Simulation summary

EAM (force field) run on Ti3Mo [Fm-3m] finished: volume per atom = 17 Å^3/atom
HSE06 run on Cs2AgF4(001) surface [I4/mmm], 14.4 Å film finished: vacuum work function = 4.8 eV
r2SCAN+D3(BJ)-ATM run on La4AgIn [P4/mmm], (110) surface, 8.3 Å film finished: surface energy σ = 0.9 J m⁻²
MS0 run on Ca2AgAuAs2(11-20) surface [P-6m2], 6.6 Å film (remark: doubtful: it includes the strain energy of another functional's geometry) finished: surface energy σ = 0.9 J m⁻²
r2SCAN run on Sc2Pt4SiGe [Amm2] finished: volume per atom = 16 Å^3/atom
PBEsol run on Ba2SrAu6 [P-31m] (remark: doubtful: the average over energy may be far from the value at the Fermi level itself, and can even change the other way) finished: density of states within about 0.4 eV of the Fermi energy = 0.350 states/eV per atom
r2SCAN+SOC run on CaLaPTe [R3m] finished: electron band mass = 0.39 m_0
SevenNet-0 (machine-learned potential) run on SrAg2GaSn [Imm2], neutral Sr-site vacancy, 25-atom cell, from the pure elements finished: defect formation energy = 2.5 eV
OFR2 run on YIr2GaSi [P4/nmm], (100) surface, 10.2 Å film finished: density of states within about 0.2 eV of the Fermi energy = 0.636 states/eV per atom
HSE12s run on AgCu2TiS4 [I-42m] finished: density of states within about 0.4 eV of the Fermi energy = 0.556 states/eV per atom
HSE06+D3 run on Mg3Sn5O8 [Cmm2], isolated sheet, 2 layers finished: computed VBM–CBM gap = 1.9 eV
optB88-vdW run on Sn2Si5C [Pm], C-site As, 1 in 4 finished: density of states within about 0.4 eV of the Fermi energy = 0.200 states/eV per atom